compound, symmetry, method, remark, result
monoclinic Pd4 Pt3, C2/m, DFT-r2SCAN, "metallic, and in good metals electrons carry most of the heat", bulk over shear modulus 4.34; longitudinal sound speed 4.22 km/s; transverse sound speed 1.77 km/s; mean sound speed 2.00 km/s; Debye temperature 240 K; minimum lattice thermal conductivity 0.70 W/(m K)
monoclinic Ba1 Ca1 I4, P2/m, r2SCAN+rVV10, -, hole mass (at 3° from the normal to the bc plane) 0.50 m_e; hole mass (at 3° from c) 1.9 m_e; hole mass (along b) 1.9 m_e
tetragonal Bi1 Ga2 Rh5 Y2, P4/mbm, DFT-r2SCAN, -, resistivity times mean free path along worst axis 159 ×10⁻¹⁶ Ω m²
trigonal Al2 Ba1 Ge2 La1, P-3m1, DFT-r2SCAN, -, mean interband ε2 from 800 to 2500 nm 20
monoclinic Bi1 Se2, C2/m, r2SCAN+rVV10, -, elastic constant (C46) -3.7 GPa
Sr5CaZn6, Cmmm, DFT-r2SCAN, -, interband ε2 (0.5 eV) 66; interband ε2 (0.75 eV) 42; interband ε2 (1 eV) 16; interband ε2 (1.25 eV) 9.4; interband ε2 (1.5 eV) 7.4; interband ε2 (2 eV) 12
apatite-type Ba2La3Si3O12F, -, DFT-r2SCAN, -, hole mass (in the ab plane) 8.0 m_e; hole mass (along c) 3.0 m_e
tetragonal Ag15 Al1 In4, P4/mmm, DFT-r2SCAN, -, unscreened plasma energy of free electrons 7.95 eV; least unscreened plasma energy over polarisations 7.73 eV; plasmonic quality −ε1/ε2 at 633 nm 2.5; sunlight absorbed by an opaque piece 16 %; daylight through a 10 nm film 36 %; width of hyperbolic range 0.00 eV
rhombohedral Hf1 Mn8 Zr3, R3m, DFT-r2SCAN, -, resistivity times mean free path along worst axis 28.7 ×10⁻¹⁶ Ω m²; spin polarisation of current -4 %
monoclinic Al3 Ga6 Mg1, P21/m, DFT-r2SCAN, -, elastic constant (C11) 75.8 GPa; elastic constant (C12) 58.0 GPa; elastic constant (C13) 50.5 GPa; elastic constant (C22) 86.1 GPa; elastic constant (C23) 55.8 GPa; elastic constant (C33) 78.3 GPa
orthorhombic Cu2 O3 Zn1, Pmmn, DFT-r2SCAN, -, elastic constant (C11) 331 GPa; elastic constant (C12) 110 GPa; elastic constant (C13) 116 GPa; elastic constant (C22) 149 GPa; elastic constant (C23) 55.0 GPa; elastic constant (C33) 105 GPa
trigonal Ag6 Fr4 S5, P31m, r2SCAN+rVV10, -, volume 33.7 Å³/atom
tetragonal Bi1 Rh2 Sn1 Sr1, P4/nmm, DFT-r2SCAN, -, "electrons per atom (filled shells, Rh 4d) 8.6; band centre from the Fermi level (filled shells, Rh 4d) -2.33 eV; electrons per atom (filled shells, Sn 5s) 1.4; band centre from the Fermi level (filled shells, Sn 5s) -7.74 eV; electrons per atom (filled shells, Sn 5p) 2.8; band centre from the Fermi level (filled shells, Sn 5p) -3.05 eV"
ZnInCrS4, Imma, DFT-r2SCAN, -, electron density of states mass 1.5 m_e; effective density of conduction states at 300 K 4.7e+19 per cm³; distance to the next conduction band of its spin 0.00 eV; hole mass 1.2 m_e; hole density of states mass 2.0 m_e; effective density of valence states at 300 K 7.3e+19 per cm³
monoclinic Fe2 Pd1 Pt6, C2/m, DFT-r2SCAN, -, resistivity times mean free path along worst axis 15.6 ×10⁻¹⁶ Ω m²; spin polarisation of current 41 %
cubic Al2 Co1, Fd-3m, DFT-r2SCAN, -, bulk modulus 144 GPa
cubic Ba2 O6 Sc1 Te1, Fm-3m, DFT-r2SCAN, -, mean Bader charge (Ba) 1.59 e; mean Bader charge (Sc) 2.06 e; mean Bader charge (Te) 2.77 e; mean Bader charge (O) -1.34 e
monoclinic Ga2 I8 Ti1, C2/m, r2SCAN+U+rVV10, -, energy above hull 0.0 meV/atom; density 4.64 g/cm³; formation energy with spin-orbit coupling -0.662 eV/atom
Sc2SnC, P63/mmc, DFT-r2SCAN, -, colour CIELAB (L*) 78; colour CIELAB (a*) -1; colour CIELAB (b*) 10; colour CIELAB (C*) 10
tetragonal Ag1 Rh2 Y5, I4/mcm, DFT-r2SCAN, -, states at the Fermi level 0.65 per eV per atom
monoclinic Br4 Cs1 Hg1 K1, P21/m, r2SCAN+rVV10, -, electron mass (along b) 0.46 m_e; electron mass (at 7° from c) 0.62 m_e; electron mass (at 7° from the normal to the bc plane) 0.74 m_e
rhombohedral Cl1 Nb1 Se1, R3m, DFT-HSE06, -, theoretical band gap 1.48 eV
BaAm(PO4)2, C2/c, DFT-r2SCAN, -, energy above hull 0.0 meV/atom; cohesive energy 5.72 eV/atom; density 6.11 g/cm³; formation energy with spin-orbit coupling -2.933 eV/atom
Sr2Zn5Sn, Cmcm, DFT-r2SCAN, -, unscreened plasma energy of free electrons 3.29 eV; least unscreened plasma energy over polarisations 2.75 eV; lowest plasmon 11.52 eV; plasmonic quality −ε1/ε2 at 633 nm 0.07; sunlight absorbed by an opaque piece 38 %; daylight through a 10 nm film 23 %
orthorhombic S6 Sr1 Y4, Cmcm, DFT-r2SCAN, -, nearest neighbours (Y–S) 2.66 Å; nearest neighbours (Sr–S) 2.92 Å
monoclinic Ca1 N6 Zr5, C2/m, DFT-r2SCAN, -, elastic constant (C46) 24.7 GPa
monoclinic Fe2 O5 Pd1, C2/c, DFT-r2SCAN, -, mean field temperature 827 K; Curie Weiss temperature -949 K; magnon bandwidth 96 meV; fastest magnon speed 30 km/s
HfPdAuGa, F-43m, DFT-r2SCAN, -, nearest neighbours (Hf–Au) 2.80 Å; nearest neighbours (Hf–Pd) 2.80 Å; nearest neighbours (Pd–Ga) 2.80 Å
tetragonal Cr1 Ge1 Rh2, I4/mmm, DFT-r2SCAN, -, largest spin moment within a sphere 2.85 μB
triclinic C10H11ClN2O2S, P-1, r2SCAN+rVV10, -, bulk modulus 12 GPa
BaCa2(CO3)2F2, Cmcm, DFT-r2SCAN, -, elastic constant (C44) 30.6 GPa; elastic constant (C55) 37.6 GPa; elastic constant (C66) 31.5 GPa
trigonal As1 Ca1 O6 Pd1, P312, DFT-r2SCAN, -, states at the Fermi level 0.50 per eV per atom